DFT results

compound, symmetry, case, method, result, lab value
metaarsenic acid, "C2/c, monoclinic", -, r2SCAN+D4, mean atomic volume 9 A^3/atom, -
KNbO₂ (0001), "P6₃/mmc, hexagonal", -, r²SCAN, ionization energy 2.7 eV, -
Mo₂SiS₆, "Aem2, orthorhombic", -, r2SCAN+rVV10, mean atomic volume 23 A^3/atom, -
TiSi2P4, R3m, -, "the study of doping limits (r2SCAN+rVV10, against HSE06's band edges)", p-type dopability limit above the valence band edge -0.03 eV; EC − EF at the n-type doping limit -1.69 eV, -
AgTe, "Pmmn, orthorhombic", -, rev-vdW-DF2, ρ_calc 7.68 g/cm^3; energy above the convex hull of competing phases 18 meV/atom; electronic density of states at the Fermi level N(EF) 0.44 per eV per atom, "AgTe (empressite, Pnma): density = 7.51 g/cm³ (298 K)"
NaSbO₂(OH)₂, "C2/m, monoclinic", "scheme: MBD-FI, parts: layers", HSE06 without dispersion (on r2SCAN+rVV10's structures), "E_exf (HSE06, no dispersion) 30.2 meV/Å²", -
SiSe2, P21/c, -, DD-RSH-CAM with spin-orbit coupling, calculated energy by which the lowest direct gap exceeds the band gap with the DD-RSH-CAM functional 0.19 eV, -
NaGeNbO5, P21/c, -, r²SCAN, formation energy from the elements -2.4 eV atom⁻¹, -
ZnSiO2(OH)2, C2, -, r2SCAN+D4, formation energy from the elements -1.9 eV atom⁻¹, -
NbAlSb, "P4/nmm, tetragonal", -, r2SCAN+rVV10, net spin moment 0.0 Bohr magnetons per atom, -
BeSiAs2, Pna21, -, HSE06 with spin-orbit coupling, calculated VBM–CBM gap 1.4 eV, -
Cs₃Ga₂BTe₂S₄, "C2/c, monoclinic", -, r2SCAN+rVV10, net spin moment 0.0 Bohr magnetons per atom, -
In₄Al₂S₉ (010), "Cmc2₁, orthorhombic", -, r2SCAN+rVV10, ionisation energy I at the semilocal level 6.92 eV; semilocal electron affinity χ = E_vac − EC 4.75 eV, -
Mn₃Pd₆Pb (001), "P4/mmm, tetragonal", -, r²SCAN, ΔE_ads of undissociated H₂S at the r²SCAN level -0.53 eV, -
NaGeN, "P6₃mc, hexagonal", -, r²SCAN, formation energy from the elements -0.2 eV atom⁻¹, -
VReO₆, "P1, triclinic", treated as non-magnetic, r2SCAN+U, mean atomic volume 12 A^3/atom, -